First-principles data

In₂TlKBr₄ (P2/m) | DFT-HSE06 | calculated least direct gap 2.31 eV | calculated band gap with spin-orbit coupling 2.14 eV | calculated least direct gap with spin-orbit coupling 2.14 eV
AgCdS₂O₈ (C2/m) | DFT-HSE06 | calculated least direct gap 1.78 eV
CsAgMgS2 (Cmme) | DFT-HSE06 | calculated least direct gap 3.28 eV | calculated band gap with spin-orbit coupling 3.24 eV
In₂CoSe₄ (I-42m) | DFT-HSE06 | calculated least direct gap 2.05 eV